Computed values

* 4H-silicon carbide, N-Cl pair (N_C–Cl_C), 4H polytype, charge +1, spin 1/2, on the hexagonal site of C and the hexagonal site of C, about C1 symmetry, nucleus: C with 4 Si at 1.83 to 1.90 Å, 1.83 Å from the atom with the most spin: HSE ¹³C hyperfine A-tensor eigenvalue closest to zero 24.2 MHz, principal ¹³C hyperfine coupling constant of intermediate magnitude 24.6 MHz, largest-magnitude principal value of the ¹³C hyperfine tensor 30.9 MHz, core polarisation term of the ¹³C isotropic HFCC -0.62 MHz
* cubic diamond (carbon), O-Al pair (O_C–Al_C), charge 0, spin 1/2, about Cs symmetry, nucleus: C with 4 C at 1.53 to 1.55 Å, 2.34 Å from the atom with the most spin: HSE ¹³C hyperfine A-tensor eigenvalue closest to zero 25.4 MHz, principal ¹³C hyperfine coupling constant of intermediate magnitude 26.0 MHz, largest-magnitude principal value of the ¹³C hyperfine tensor 36.3 MHz, core polarisation term of the ¹³C isotropic HFCC -2.88 MHz
* zinc-blende InP (F-43m), C on P's site next to C on P's site, charge +1, spin 1/2, about Cs symmetry, nucleus: C with 1 C at 1.26 Å and 3 In at 2.34 to 2.57 Å, part of the defect, 5.12 Å from the atom with the most spin: HSE (remark: this charge is never the stable one) ¹³C hyperfine A-tensor eigenvalue closest to zero -1.06 MHz, principal ¹³C hyperfine coupling constant of intermediate magnitude -1.06 MHz, largest-magnitude principal value of the ¹³C hyperfine tensor -1.06 MHz, core polarisation term of the ¹³C isotropic HFCC 0.09 MHz
* m-hafnium oxide, In-C pair (In_Hf–C_O), charge 0, spin 1/2, on the O site with 3 Hf at a mean 2.08 Å, about C1 symmetry, nucleus: C with 1 O at 1.45 Å, 1 In at 2.10 Å and 1 Hf at 2.24 Å, part of the defect and with the most spin: HSE ¹³C hyperfine A-tensor eigenvalue closest to zero 28.5 MHz, principal ¹³C hyperfine coupling constant of intermediate magnitude 37.2 MHz, largest-magnitude principal value of the ¹³C hyperfine tensor 236 MHz, core polarisation term of the ¹³C isotropic HFCC -78.6 MHz
* β-gallium oxide (C2/m), C-for-O substitution, charge -1, spin 1/2, on the O site with 3 Ga at a mean 1.87 Å, about Cs symmetry, nucleus: C with 3 Ga at 1.87 to 1.90 Å, part of the defect and with the most spin: HSE ¹³C hyperfine A-tensor eigenvalue closest to zero 12.1 MHz, principal ¹³C hyperfine coupling constant of intermediate magnitude 12.3 MHz, largest-magnitude principal value of the ¹³C hyperfine tensor 221 MHz, core polarisation term of the ¹³C isotropic HFCC -80.7 MHz
* h-BN (P63/mmc), B on N's site next to C on N's site, at the measured lattice, charge 0, spin 1/2, about C1 symmetry, nucleus: C with 4 B at 1.50 to 1.87 Å, part of the defect, 1.87 Å from the atom with the most spin: HSE ¹³C hyperfine A-tensor eigenvalue closest to zero 2.36 MHz, principal ¹³C hyperfine coupling constant of intermediate magnitude 3.92 MHz, largest-magnitude principal value of the ¹³C hyperfine tensor 31.0 MHz, core polarisation term of the ¹³C isotropic HFCC -8.82 MHz